Formula	Symmetry	Functional	Result
Ag2Au8Ge	P4/mmm, tetragonal	r2SCAN meta-GGA	mean interband ε″ (800–2500 nm) 32
TaNb5	Cmmm, orthorhombic	r2SCAN meta-GGA	electronic DOS at the Fermi energy 1.41 per eV per atom
RhPtZn	Pm, monoclinic	r2SCAN meta-GGA	calculated SOC-corrected band gap 0.00 eV
PbGaF5	I4/m, tetragonal	r2SCAN meta-GGA	me* in the ab plane 0.77 m_0; electron effective mass along c 0.80 m_0